Computed values

## Ba3Sr3Sb2N2 in P6_3/mmc, carbon dopant on a nitrogen site
r²SCAN+rVV10 with HSE06 band edges results
unpaired electrons (charge +2): 1
unpaired electrons (charge 0): 1
unpaired electrons (charge -1): 0.00

## CsHgGeSe3 in C2/m, neutral Se vacancy, site 4i at 0.34 0 0.14, Se-rich
r²SCAN+rVV10 results
unrelaxed formation energy: 1.95 eV
change of net moment: 0.0 μB

## Sr2GaAsSe5 in Cmc2_1, (100) facet, Sr2GaAsSe5-terminated, with Sr2GaAsSe5 beneath
r²SCAN+rVV10 results
surface energy: 0.67 J/m²

## MnCoRhGa in F-43m, (100) surface, ending in MnGa over CoRh
r2SCAN results
work function: 3.30 eV

## Li2Cd(CO3)2 in R-3
r²SCAN+rVV10 results
nearest neighbours (C–O): 1.29 Å
nearest neighbours (Li–O): 1.93 Å
nearest neighbours (Cd–O): 2.28 Å

## W2MoCoB3 in Cmcm, (130) facet, terminated by 2 B, with W2B beneath
r2SCAN results
work function: 4.85 eV

## V3Se4 in C2/m, neutral vanadium monovacancy, Wyckoff position 2a at (0, 0, 0), V-rich limit
r2SCAN results
unrelaxed formation energy: 2.51 eV
change of net moment: 2.8 μB

## CaCuP4O12 in C2/c, (11-1) surface, ending in O (out of PO) over half a plane of P, 3 O, P (out of PO) and O, from the bulk band edges
HSE06 results
electron affinity: 5.90 eV